DFT-PBE predicts that orthorhombic Ti2N2O in Cmc21 (uniaxial strain ε = -4.5% along [100]) has a strain energy of 10.88 meV atom⁻¹ and a tension-positive uniaxial stress of -4.327 GPa. PET-OMat-S (machine-learned potential) gives orthorhombic ZrGe3O8 in C222 (-0.5% (001) biaxial strain) a strain energy of 0.426 meV atom⁻¹ and an average in-plane stress (tensile positive) of -1.139 GPa. PET-OMAD-S (machine-learned potential) predicts that In2GaN2As in P3m1 (-1% uniaxial strain along [0001]) has a strain energy of 0.695 meV atom⁻¹ and a tension-positive uniaxial stress of -1.286 GPa. LAK gives a sheet of GeSSe (+1% biaxial strain in its plane) (remark: doubtful: it includes the strain energy of another functional's geometry) a strain energy of -0.480 meV atom⁻¹. DFT-PBEsol gives tetragonal PbZrO3 in P4mm (-2% (001) biaxial strain) (remark: doubtful) a strain energy of 7.543 meV atom⁻¹. PET-MAD-S 1.6 (machine-learned potential) gives rhombohedral ordered Cd0.6Zn0.4O in R-3m (uniaxially strained by +2% along [0001], zero transverse strain) a strain energy of 3.627 meV atom⁻¹ and a tension-positive uniaxial stress of 4.949 GPa. SevenNet-0 (machine-learned potential) predicts that rhombohedral Pb3CdS4 in R-3m (+2% (0001) biaxial strain) has a strain energy of 4.406 meV atom⁻¹ and an average in-plane stress (tensile positive) of 1.377 GPa. LAK gives rhombohedral ordered MnZr0.5Ti0.5O3 in R3 (-1.5% (0001) biaxial strain) (remark: doubtful: it includes the strain energy of another functional's geometry) a strain energy of 27.29 meV atom⁻¹. Stillinger-Weber (force field) predicts that rhombohedral ordered Cd0.75Zn0.25S0.5Se0.5 in R3m (+1.5% (11-20) biaxial strain) has a strain energy of 4.336 meV atom⁻¹ and an average in-plane stress (tensile positive) of 1.825 GPa. PET-OMat-S (machine-learned potential) gives rhombohedral HfTi4V2N7 in R3m (-1.5% (0001) biaxial strain) a strain energy of 6.148 meV atom⁻¹ and an average in-plane stress (tensile positive) of -6.838 GPa. SevenNet-0 (machine-learned potential) gives CoPtNi2Si4 in P21/m (-1.6% biaxial strain in the (001) plane) a strain energy of 3.848 meV atom⁻¹ and an average in-plane stress (tensile positive) of -2.994 GPa. DFT-PBE predicts that K4PtNiH4 in P4/mmm (-3% uniaxial strain along [110], other dimensions held) has a strain energy of 2.312 meV atom⁻¹ and a tension-positive uniaxial stress of -1.260 GPa. Stillinger-Weber (force field) predicts that rhombohedral Zn7Se2Te5 in R3m (-2.4% biaxial strain parallel to (0001), zero out-of-plane strain) has a strain energy of 18.44 meV atom⁻¹ and an average in-plane stress (tensile positive) of -5.207 GPa. rev-vdW-DF2 predicts that orthorhombic BN in Fmm2 (+0.75% (010) biaxial strain) has a strain energy of 3.189 meV atom⁻¹ and an average in-plane stress (tensile positive) of 7.792 GPa. MACE-MPA-0 (machine-learned potential) gives rock-salt HfC (+3% (110) biaxial strain) a strain energy of 40.13 meV atom⁻¹ and an average in-plane stress (tensile positive) of 15.82 GPa. DFT-PBE gives a two-dimensional structure of CuAlI4 (strained +0.5% along both in-plane axes) a strain energy of 0.289 meV atom⁻¹ and a mean in-plane stress (σ_xx + σ_yy)/2 (negative in compression) of 0.200 N/m. DFT-PBEsol predicts that LiScSTe in Pmm2 (-3% biaxial strain in the (001) plane) has a strain energy of 16.21 meV atom⁻¹ and an average in-plane stress (tensile positive) of -3.902 GPa. DFT-PBE gives trigonal ordered CuIn0.5Ga0.5O2 in P-3m1 (+2.4% (0001) biaxial strain) a strain energy of 8.685 meV atom⁻¹ and an average in-plane stress (tensile positive) of 4.461 GPa. PBE+D3(BJ) gives trigonal ordered WS0.5Se1.5 in P3m1 (uniaxial strain ε = +0.5% along [1-100]) a strain energy of 0.188 meV atom⁻¹ and a tension-positive uniaxial stress of 0.890 GPa. DFT (r2SCAN) gives orthorhombic Rb2SnO2 in P212121 (-1.5% (001) biaxial strain) a strain energy of 1.918 meV atom⁻¹ and an average in-plane stress (tensile positive) of -0.872 GPa. MACE-MPA-0 (machine-learned potential) gives ZnMn2Se4 in Fd-3m (+2.4% biaxial strain in the (001) plane, other dimensions held) a strain energy of 8.599 meV atom⁻¹ and an average in-plane stress (tensile positive) of 2.530 GPa. Stillinger-Weber (force field) gives zinc-blende ZnS in F-43m (+1.6% uniaxial strain along [001]) a strain energy of 0.817 meV atom⁻¹ and a tension-positive uniaxial stress of 0.831 GPa. DFT-PBE gives Mn2GaAlGe2 in P4mm (-0.8% biaxial strain in the (110) plane) (remark: doubtful: it includes the strain energy of another functional's geometry) a strain energy of 8.624 meV atom⁻¹. PET-OMat-S (machine-learned potential) predicts that A15 Nb3Al (+1% (110) biaxial strain) has a strain energy of 1.460 meV atom⁻¹ and an average in-plane stress (tensile positive) of 1.316 GPa. PET-OMAD-S (machine-learned potential) predicts that tetragonal ordered BaZr0.5Ti0.5O3 in P4mm (+1.5% (110) biaxial strain) has a strain energy of 5.705 meV atom⁻¹ and an average in-plane stress (tensile positive) of 4.139 GPa. rigid-ion Morse (force field) predicts that θ-Al2O3 in C2/m (+1.5% [010]/[100] shear strain) has a strain energy of 0.775 meV atom⁻¹ and a τ_shear of 1.853 GPa. r²SCAN+rVV10 gives 1T-HfSe2 in P-3m1 (-3% biaxial strain parallel to (0001), zero out-of-plane strain) a strain energy of 23.71 meV atom⁻¹ and an average in-plane stress (tensile positive) of -5.250 GPa. SevenNet-0 (machine-learned potential) predicts that trigonal ordered Hg0.5Cd0.5S0.75Se0.25 in P3m1 (-0.5% (11-20) biaxial strain) has a strain energy of 0.255 meV atom⁻¹ and an average in-plane stress (tensile positive) of -0.296 GPa. GFN1-xTB (tight binding) gives rhombohedral ordered InP0.8Sb0.2 in R3m (+2% (11-20) biaxial strain) a strain energy of 6.425 meV atom⁻¹ and an average in-plane stress (tensile positive) of 1.954 GPa. DFT-PBE predicts that monoclinic Co2SSb2O in Pm (+0.75% (010) biaxial strain) has a strain energy of 1.091 meV atom⁻¹ and an average in-plane stress (tensile positive) of 1.500 GPa. GFN1-xTB (tight binding) gives trigonal Ga3P2As in P3m1 (+0.8% (0001) biaxial strain) a strain energy of 1.258 meV atom⁻¹ and an average in-plane stress (tensile positive) of 1.072 GPa. PET-OMAD-S (machine-learned potential) gives hexagonal Cu6Ir3Pt in P-6m2 (+2.4% biaxial strain parallel to (0001), zero out-of-plane strain) a strain energy of 23.54 meV atom⁻¹ and an average in-plane stress (tensile positive) of 11.28 GPa.